DFT results

TaV₂MoO₆ (space group R3, No. 146) / WC / theoretical bandgap: 0.0 eV
AlPS4 (space group I222), +0.8% biaxial strain in the (001) plane / DFT-HSE06 / theoretical bandgap: 3.5 eV
Ge3SSe5 (space group P3m1) / DFT-PBEsol / theoretical bandgap: 0.0 eV
VWO₅ (space group I4mm, No. 107), at 2.5 GPa / DFT-PBE / theoretical bandgap: 0.0 eV
TaTi₂C₂Si (space group P3m1, No. 156), shear strain of +4.5% between the [11̄00] and [112̄0] directions / DFT-r2SCAN / theoretical bandgap: 0.0 eV
La₂BiAlO₆ (space group C2/m, No. 12) / r²SCAN+rVV10 / theoretical bandgap: 2.7 eV
TaN (space group I4₁md, No. 109), (001) plane strained biaxially by +1% / GLLB-SC / theoretical bandgap: 1.1 eV; vs measured: unstrained TaN (ε, hexagonal, P-62m): band gap 0 eV (a metal, no gap)
SnGeO₄ (space group Cmmm, No. 65), uniaxial [100] strain of +1.5%, laterally clamped / TPSS / theoretical bandgap: 0.6 eV